| formula | space group | case | functional | remark | result |
|---|---|---|---|---|---|
| rhombohedral GeSi₁₃ | R3 | - | DFT-r2SCAN | - | lattice parameter along the a axis 10.21 Å; c lattice constant 9.453 Å |
| monoclinic Zn₅Mg₂O₇ | C2/m | gallium substituting for zinc (site 1 of 3), 1 out of 15 | r²SCAN+D3(BJ)-ATM | doubtful | substitution energy E_sub 1.1 eV |
| tetragonal GaMnGe | P4/nmm | iron substituting for manganese, 1 out of 8 | MACE-MPA-0 (machine-learned potential) | - | substitution energy E_sub 0.1 eV |
| orthorhombic Nb₂MoTaHf₂ | Imma | - | PET-OMat-S (machine-learned potential) | - | highest zone-center phonon frequency of the computed cell 195.8 1/cm; ΔH_mix relative to HfTaNb (P4/nmm) and HfMoNb (P4/nmm) 21.44 meV per atom |
| spinel Ti₂MgO₄ | - | manganese substituting for titanium, 25% Mn doping | DFT-PBEsol | - | electronic density of states near the Fermi level (within about 0.4 eV) 0.403 states/eV per atom; spin polarization around the Fermi energy -27.19 %; total spin magnetic moment of the cell 3.013 Bohr magnetons; maximum site-projected spin moment 4.053 Bohr magnetons |
| rutile VO₂ | P4₂/mnm | silicon substituting for oxygen, 12.5% Si doping | DFT-PBEsol | doubtful: the cells may differ in a second way, such as a distortion that only some of them made, so their differences needn't come from the stated change | c lattice constant 2.996 Å; mean distance between the dopant and its 3 nearest neighbours 1.727 Å; ΔV_atom/V_atom 14.31 % |
| orthorhombic ordered In₀.₈Ga₀.₂Te₀.₈Se₀.₂ | Imm2 | (100) surface, t_film = 6.4 Å | DFT-HSE06 | - | electron work function 4.6 eV |
| rhombohedral Al₂Ga₃N₃P₂ | R3m | - | PET-MAD-S 1.6 (machine-learned potential) | - | formation energy per atom -0.6 eV per atom |
| wolframite-type TaScO₄ | - | - | MACE-MPA-0 (machine-learned potential) | - | formation energy per atom -3.4 eV per atom |
| monoclinic Mn₃Rb₂S₄ | C2/m | neutral interstitial rubidium, 36 atoms per supercell, pure elements as reference | SevenNet-l3i5 (machine-learned potential) | not the ground state | energy of formation 0.5 eV |
| orthorhombic HgAgSBr | Pmma | arsenic substituting for sulfur, 1 out of 8 | DFT-r2SCAN | - | substitution energy E_sub 1.3 eV |
| tetragonal NiLaSiN | P4/nmm | (100) surface, t_film = 3.8 Å | DFT-r2SCAN | - | average nearest-neighbor distance ⟨d_NN⟩ 2.039 Å; vertical distance between the film's topmost and bottommost nuclei 2.111 Å; shortest interatomic contact 1.801 Å |